Calculated properties

Crystal; Space group; Case; Theory; Remark; Result
alpha-carbon tetrafluoride; #15; -; r2SCAN+D3(BJ); -; enthalpy of formation -1.96 eV/atom
C2H2N4O12; #14; biaxially strained by -1.2% in the (010) plane; HSE06+D3(BJ); -; calculated band gap 5.91 eV
Ni4Ge; #2; -; DFT (PBEsol); -; min. optical phonon freq. at Γ (imag. as negative) 115.6 1/cm
CdAg3; #63; -; r2SCAN meta-GGA; -; "electronic density of states near the Fermi level (within about 0.2 eV) 0.225 states/eV per atom; relative energy vs. the Pm-3m polymorph 13.82 meV/atom"
CaRh2S6; #162; -; PET-OMAD-S (machine-learned potential); -; V/N 18.1 Å³ per atom
Cd4SnS3Te2; #160; -; HSE06 hybrid DFT; doubtful: it includes the strain energy of another functional's geometry; enthalpy of formation -0.43 eV/atom
Sn2Si4C5Ge; Pmm2; at 5 GPa; DFT-LDA; -; electronic density of states near the Fermi level (within about 0.4 eV) 0.074 states/eV per atom
CaCdPH; P63mc; -; DD-r2SCANH; -; calculated lowest direct band-gap energy E_dir 2.608 eV
Ge5Si8C; R3m; -2% biaxial strain in the (0001) plane; vdW-DF; -; V/N 20.5 Å³ per atom
CoPt6Sn; #123; biaxially strained by +2% in the (001) plane; DFT (PBEsol); -; V/N 15.3 Å³ per atom
HfZrInAl; #99; -; PET-OMAD-S (machine-learned potential); -; V/N 19.8 Å³ per atom
Au3InSb2; #63; +2% uniaxial strain parallel to [100]; N12; -; V/N 23.1 Å³ per atom